Calculated properties

BaV2F12 (P1, #1), 2D slab, 1 monolayer | HISS | EA 6.70 eV
Sc2Rh6B (Fm-3m, #225) | MACE-MPA-0 (machine-learned potential) | v_L (polycrystal) 5.678 km s⁻¹ | transverse sound velocity v_t of the polycrystalline aggregate 2.900 km s⁻¹ | Debye temperature (elastic) 397.3 K
MgFeCr4O8 (Imm2), neutral H interstitial, 28-atom cell | HSE06 | average DOS within approximately ±0.4 eV of the Fermi level 0.001 states/eV per atom | total magnetic moment per cell 7 μB | largest atomic spin magnetic moment 3.397 μB
RbTlS (C2/m) | HISS | theoretical energy band gap 2.25 eV
CrAl (1 1 0) (Imma, #74), film 3.7 angstroms in thickness | PBEsol | nearest-neighbor distance averaged over all atoms 2.356 Å | slab thickness between the outermost nuclei 3.009 Å | shortest interatomic contact 2.166 Å
Ta5Nb3N6 (C2/m) | r2SCAN | v_L (polycrystal) 6.522 km s⁻¹ | transverse sound velocity v_t of the polycrystalline aggregate 3.626 km s⁻¹ | Debye temperature (elastic) 528.0 K
Mg4Pt2GaGe, (11-20)-oriented slab, around 11 Å in thickness, indices relative to the ordered structure's axes, outermost Mg exchanged for Hg | PBEsol | nearest-neighbor distance averaged over all atoms 2.613 Å | thickness between the outermost atoms 9.840 Å | shortest interatomic distance between a substituted site and the remainder of the film 2.821 Å
MoBr4 (molybdenum(IV) bromide) (C2/m, #12), neutral Vac_{Br} defect (site 1 of 3), 30-atom supercell | r2SCAN+rVV10 | total magnetic moment per cell 9 μB | largest atomic spin magnetic moment 1.721 μB
Zr5Ni2 (1 0 0) (C2/c, #15), film 7.6 angstroms in thickness | HSE06 | E_vac − E_F 2.84 eV
In2AlSb3 (Pmmn), (010) surface, 11.7 Å film | HISS (remark: doubtful) | average DOS within approximately ±0.2 eV of the Fermi level 0.265 states/eV per atom
Ta5Mo2, (001)-oriented slab, thickness ≈ 14 Å, indexed as {310} in the underlying cubic cell, V substituted for the outermost Ta | PBEsol | nearest-neighbor distance averaged over all atoms 2.634 Å | thickness between the outermost atoms 12.65 Å | shortest interatomic distance between a substituted site and the remainder of the film 2.428 Å
ZrNi3Zn2 (10-10) (P-3m1, #164), film 7.2 angstroms in thickness | r2SCAN | E_surf 1.81 J/m^2